Calculated properties

Q: What does B3LYP-D4/C-PCM give for the first intermediate on the Si–N cleavage pathway for HF₂⁻ attack on the SiN_x model cluster Si(OH)₃-NH₂ in water (no further explicit waters, etchant at 1 mol/L, associative path; at this point: adduct)?
A: The interatomic distance r(Si-N) for the bond to the departing group is 1.719 angstrom, the silicon–fluorine distance in the new bond is 1.751 angstrom and the angle of the new bond relative to the bond to the leaving group is 90 deg.

Q: What does B3LYP-D4/C-PCM give for the first saddle point along the path for aqueous-phase Si–N cleavage by OH⁻ in a Si(NH₂)₂(OH)–NHSiH₃ cluster representing silicon nitride (4 further explicit waters, etchant at 1 mol/L, associative path; at this point: Si-O forms)?
A: The interatomic distance r(Si-N) for the bond to the departing group is 1.723 angstrom, the modulus of the imaginary frequency ωi is 82 cm-1, the r(Si–O, forming) is 2.793 angstrom and the angle between the incoming and leaving groups at the reaction center is 76 deg.

Task: estimate the B3LYP-D4/C-PCM result for the fifth intermediate in the aqueous cleavage of the Si-N bond of Si(NHSiH3)2F-NHSiH3 (a cluster model of silicon nitride) by HF with H3PO4 (3 further explicit waters, etchant at 1 mol/L, its parts already together, associative path; at this point: adduct).
Answer: interatomic distance r(Si-N) for the bond to the departing group 1.929 angstrom, silicon–oxygen distance in the new bond 1.716 angstrom and angle of the new bond relative to the bond to the leaving group 93 deg

Task: estimate the B3LYP-D4/C-PCM result for the second transition state in the aqueous cleavage of the Si-N bond of Si(OSi(OH)3)(OH)2-NHSiH3 (a cluster model of nitride with silica on it) by OH⁻ with N(CH3)4⁺ (3 further explicit waters, etchant at 1 mol/L, its parts already together, associative path; at this point: H transfer).
Answer: interatomic distance r(Si-N) for the bond to the departing group 1.916 angstrom and modulus of the imaginary frequency ωi 810 cm-1

Q: What does B3LYP-D4/C-PCM give for the first reaction intermediate as H₃O⁺ in aqueous solution hydrolyses the Si-N bond of SiF₃-N(SiH₃)₂ (a Si₃N₄ cluster model) (1 further explicit water, etchant at 1 mol/L, associative path; at this point: adduct)?
A: The interatomic distance r(Si-N) for the bond to the departing group is 1.700 angstrom, the silicon–oxygen distance in the new bond is 1.980 angstrom and the angle of the new bond relative to the bond to the leaving group is 90 deg.

Task: estimate the B3LYP-D4/C-PCM result for the third transition state in the aqueous cleavage of the Si-N bond of SiF3-NHCH3 (a cluster model of SiCN) by water (3 further explicit waters, in pure water, associative path; at this point: 2 H transfers).
Answer: interatomic distance r(Si-N) for the bond to the departing group 1.758 angstrom and modulus of the imaginary frequency ωi 650 cm-1

Q: What does B3LYP-D4/C-PCM give for the first transition state for breaking the Si-N bond between Si(NHSiH₃)₂(NH₂) and NH₂ (SiN cluster model) by HF together with HCl in aqueous solution (3 further explicit waters, etchant at 1 mol/L, its parts already together, associative path; at this point: Si-F forms)?
A: The interatomic distance r(Si-N) for the bond to the departing group is 1.820 angstrom, the modulus of the imaginary frequency ωi is 83 cm-1, the r(Si–F, forming) is 2.536 angstrom and the angle between the incoming and leaving groups at the reaction center is 71 deg.

Task: estimate the B3LYP-D4/C-PCM result for the intermediate that forms as H₃PO₄ cleaves the Si–N bond of an aqueous Si(OH)₃-N(CH₃)SiH₃ cluster representing SiCN (3 further explicit waters, etchant at 1 mol/L, associative path; at this point: adduct).
Answer: interatomic distance r(Si-N) for the bond to the departing group 2.025 angstrom

Task: estimate the B3LYP-D4/C-PCM result for the fourth transition state in the aqueous cleavage of the Si-N bond of Si(NH2)3-NH2 (a cluster model of silicon nitride) by NH3 (3 further explicit waters, etchant at 1 mol/L, associative path; at this point: Si-N breaks).
Answer: interatomic distance r(Si-N) for the bond to the departing group 2.491 angstrom and modulus of the imaginary frequency ωi 139 cm-1

Q: What does B3LYP-D4/C-PCM give for the first saddle point along the path for aqueous-phase Si–N cleavage by OH⁻ in a Si(NH₂)₃–NH₂ cluster representing silicon nitride (2 further explicit waters, etchant at 1 mol/L, associative path; at this point: Si-O forms and H transfer)?
A: The interatomic distance r(Si-N) for the bond to the departing group is 1.766 angstrom, the modulus of the imaginary frequency ωi is 153 cm-1, the r(Si–O, forming) is 2.477 angstrom and the angle between the incoming and leaving groups at the reaction center is 176 deg.

Q: What does B3LYP-D4/C-PCM give for the second transition state in the aqueous cleavage of the Si-N bond of SiF3-N(SiH3)2 (a cluster model of silicon nitride) by HF2⁻ (no further explicit waters, etchant at 1 mol/L, associative path; at this point: Si-F forms and H transfer)?
A: The interatomic distance r(Si-N) for the bond to the departing group is 1.875 angstrom, the modulus of the imaginary frequency ωi is 418 cm-1, the r(Si–F, forming) is 2.518 angstrom and the angle between the incoming and leaving groups at the reaction center is 64 deg.

Q: What does B3LYP-D4/C-PCM give for the INT3 species formed when water, helped by NH₃, cleaves the Si-N bond of the silicon nitride cluster model Si(NHSiH₃)(NH₂)₂-NHSiH₃ in aqueous solution (3 further explicit waters, etchant at 1 mol/L, associative path; at this point: adduct)?
A: The interatomic distance r(Si-N) for the bond to the departing group is 2.036 angstrom, the silicon–oxygen distance in the new bond is 1.604 angstrom and the angle of the new bond relative to the bond to the leaving group is 92 deg.